Calculated properties

- GaN, Al-Zn pair (Al_Ga–Zn_Ga), charge -1, atom: Zn with 4 N at 2.02 to 2.03 Å, part of the defect: r2SCAN ΔSCF (remark: such values missed their lab check, which had only other elements) ΔEB(Zn 2p) relative to Zn_Ga (q = -1) 0.04 eV, initial-state Zn 2p binding-energy shift with respect to the Zn_Ga defect with charge -1 0.03 eV, final-state screening term in ΔEB(Zn 2p) relative to Zn_Ga(q = -1) 0.01 eV
- cyclic CH(SiCl3)CHCHCHCH adsorbed on the Si-terminated HfSi(210) surface (lattice parameters b < c < a): detailed balance with unit sticking on optB88-vdW//rev-vdW-DF2 (remark: the same calculation in rev-vdW-DF2 missed its lab check on binding energies) log10(kd/s⁻¹) for desorption at 200 °C 4.7, log10(kd/s⁻¹) for desorption at 300 °C 6.9, log10(kd/s⁻¹) for desorption at 400 °C 8.4
- amorphous Al2O3 with 7.2 F per nm², surface Al atom (bonded to 4 O and F; 6.3 Å below the adsorbate-free surface's top heavy atom) beside intact adsorbed MgCp2, coverage 0.90 per nm²: HSE06 ΔSCF on r2SCAN+rVV10 geometries (remark: its lab check passed, but had no case like this; one small patch, and a learned potential made the glass; the surface is metastable, as it has a lower form; partly dissociated, with a bond stretched by over 18%; a bond of the surface opens) Al 2p3/2 chemical shift referenced to the substrate's own Al 2p3/2 line -0.47 eV
- (010) surface of α-MoO3 with 1.5 HCl per nm² adsorbed on the clean surface, removal of one surface atom as H2O(g), lateral cell area of 1.29 nm²: RPBE//r2SCAN+rVV10 (remark: not checked against measurements; an upper bound; the slab may be too thin) lowest-energy removal cost among the sites examined, any ligands taken off the surface 1.24 eV